DFT results

Formula & Space group & System & Method & Remark & Result \\
\hline
Al4Ga4Se7Te & P3m1 & +1% uniaxial strain along [11-20] & r²SCAN+D3(BJ) & - & strain energy 0.706 meV per atom; axial stress under uniaxial loading (tensile positive) 0.885 GPa \\
wurtzite zinc telluride & - & +2.4% shear strain between [11-20] and [0001] & Stillinger-Weber (force field) & - & strain energy 0.946 meV per atom; shearing stress (τ) 0.447 GPa \\
KTe & Pbam & -2.4% biaxial strain in the (001) plane, other dimensions held & r²SCAN & - & strain energy 5.243 meV per atom; average of the two in-plane principal stresses (tension taken as positive) -1.030 GPa \\
MnP-type nickel monosilicide & Pnma & +2% biaxial strain in the (100) plane & HSE06 & doubtful & strain energy 6.569 meV per atom \\
r-BN & R3m & +1.5% biaxial strain in the (0001) plane & rev-vdW-DF2 & - & strain energy 12.86 meV per atom; average of the two in-plane principal stresses (tension taken as positive) 15.09 GPa \\
palmierite-type Ba3Nb2O8 & R-3m & -3% biaxial strain in the (10-10) plane & LDA & - & strain energy 16.31 meV per atom; average of the two in-plane principal stresses (tension taken as positive) -5.430 GPa \\
AgCu8 & I4/mmm & +2.4% biaxial strain in the (001) plane & PET-OMAD-S (machine-learned potential) & - & strain energy 3.221 meV per atom; average of the two in-plane principal stresses (tension taken as positive) 1.596 GPa \\
body-centered cubic tantalum & - & +4.5% shear strain between [110] and [001] & LDA & doubtful & strain energy 8.607 meV per atom \\
Au2CuSn & R3m & -1% biaxial strain in the (10-10) plane & SG4 & doubtful & strain energy 0.877 meV per atom \\
Hg2Zn3SSe4 & R3m & +3.6% biaxial strain in the (11-20) plane, other dimensions held & r²SCAN & - & strain energy 25.92 meV per atom; average of the two in-plane principal stresses (tension taken as positive) 4.326 GPa \\
GeNiPd & P4/nmm & +1% uniaxial strain along [110] & PET-OMat-S (machine-learned potential) & - & strain energy 0.757 meV per atom; axial stress under uniaxial loading (tensile positive) 1.729 GPa \\
C2CuNa & P4/mmm & -2% biaxial strain in the (110) plane & PET-OMAD-S (machine-learned potential) & - & strain energy 11.38 meV per atom; average of the two in-plane principal stresses (tension taken as positive) -5.671 GPa \\
PtS4Sn & P-3m1 & +4.5% uniaxial strain along [1-100], other dimensions held & rev-vdW-DF2 & - & strain energy 18.70 meV per atom; axial stress under uniaxial loading (tensile positive) 6.357 GPa \\
CsSe4TlY2 & P-6m2 & +0.5% uniaxial strain along [0001] & r²SCAN & - & strain energy 0.151 meV per atom; axial stress under uniaxial loading (tensile positive) 0.315 GPa \\
GeSi3 & Cmcm & -1.5% biaxial strain in the (001) plane & GFN1-xTB (tight binding) & - & strain energy 5.138 meV per atom; average of the two in-plane principal stresses (tension taken as positive) -2.443 GPa \\
ZnGeO3 & Amm2 & +1% uniaxial strain along [010] & PBEsol & - & strain energy 0.790 meV per atom; axial stress under uniaxial loading (tensile positive) 1.978 GPa \\